We ran DD-PBE0 on HSE06 geometries on an oxygen–yttrium divacancy (V_O–V_Y) in cubic Y₂O₃ (space group Ia-3) (S = 1/2 center of charge 0 and roughly C1 symmetry, on the Y site coordinated by 6 O at 2.28 Å on average) (remark: this charge is never the stable one) and found that its net spin on all the O atoms is 1.02 electrons and its net spin on all the Y atoms is -0.02 electrons.